At the PBEsol ΔSCF on r²SCAN+rVV10 geometries level, a surface Si atom (bonded to 3 N, and to O of the adsorbate; 1.4 Å below the adsorbate-free surface's top heavy atom) beside intact adsorbed RuO4 on Si<sub>3</sub>N<sub>4</sub> (amorphous, 4.3 NH<sub>2</sub> + 4.3 NH per nm²) (adsorbed at an areal density of 0.86/nm²) (remark: its lab check passed, but had no case like this; one small patch, and a learned potential made the glass; the surface is metastable, as it has a lower form; a bond of the surface opens) shows a core-level Si 2p3/2 binding energy (from the vacuum level of the adsorbate-free surface, calibrated to one measured line) of 105.49 eV and a core-level Si 2p3/2 binding-energy shift (relative to the substrate's own line) of 0.38 eV.

According to PBEsol ΔSCF on r²SCAN+rVV10 geometries, a surface Si atom (bonded to O and Si, and to F and Cl of the adsorbate; 0.6 Å above the adsorbate-free surface's top heavy atom) beside reacted ClF3 (split into Cl (on Si) and 3 × F (on Si)) on (OH + H)/Si(100)-(2×1) (one pair per dimer, all OH on one side of the row) (adsorbed at an areal density of 0.85/nm²) (remark: other products may be lower) has a core-level Si 2p3/2 binding energy (from the vacuum level of the adsorbate-free surface, calibrated to one measured line) of 106.68 eV and a core-level Si 2p3/2 binding-energy shift (relative to the substrate's own line) of 2.97 eV.

According to RPBE ΔSCF on r²SCAN+rVV10 geometries, a surface Si atom (bonded to 3 Co and 3 Si, and to Cl of the adsorbate; level with the adsorbate-free surface's top heavy atom; one of 2 alike) beside reacted BCl3 (split into BCl2 (on Co and Si) and Cl (on Co and Si)) on adsorbate-free (111) surface of CoSi<sub>2</sub> with Si/Co/Si as its top three atomic layers (adsorbed at an areal density of 0.91/nm²) (remark: its lab check passed, but had no case like this; other products may be lower) has a core-level Si 2p3/2 binding energy (from the Fermi level, calibrated to one measured line) of 99.39 eV and a core-level Si 2p3/2 binding-energy shift (relative to the substrate's own line) of -0.10 eV.

According to r²SCAN ΔSCF on r²SCAN+rVV10 geometries, a surface Si atom (bonded to 3 O, and to I of the adsorbate; 1.6 Å below the adsorbate-free surface's top heavy atom) beside reacted HfI4 (inserted into a surface Si-O bond) on dried amorphous SiO2, with strained, exposed Si and 1.4 free OH per nm² (coverage 0.69 per nm²) (remark: its lab check passed, but had no case like this; one small patch, and a learned potential made the glass; the surface is metastable, as it has a lower form; other products may be lower) has a core-level Si 2p3/2 binding energy (from the vacuum level of the adsorbate-free surface, calibrated to one measured line) of 109.16 eV, a core-level Si 2p3/2 binding-energy shift (relative to the substrate's own line) of 0.35 eV, an initial-state part of the Si 2p3/2 shift (relative to the substrate's own line) of 1.00 eV and a final-state (screening) part of the Si 2p3/2 shift (relative to the substrate's own line) of -0.65 eV.

At the RPBE ΔSCF on r²SCAN+rVV10 geometries level, a surface Si atom (bonded to 4 Ni and Si, and to Al of the adsorbate; 0.1 Å above the adsorbate-free surface's top heavy atom; one of 2 alike) beside reacted AlMeCl2 (split into AlCl2 (on Ni and Si) and CH3 (on Si)) on bare NiSi(010), in the setting Pnma, whose b is the shortest axis (coverage 0.89 per nm²) (remark: its lab check passed, but had no case like this; the thin slab distorts; the surface is metastable, as it has a lower form; other products may be lower) shows a core-level Si 2p3/2 binding energy (from the Fermi level, calibrated to one measured line) of 98.82 eV and a core-level Si 2p3/2 binding-energy shift (relative to the substrate's own line) of -0.86 eV.